First-principles data

Formula  Symmetry  Case  Method  E_surf [J/m^2]
Bi2Sb2S3  R-3m  (10-17) surface  r2SCAN+rVV10  0.6
Zr₄TiSiSb₂ (100) surface  I4/mcm  -  DFT (PBEsol)  1.6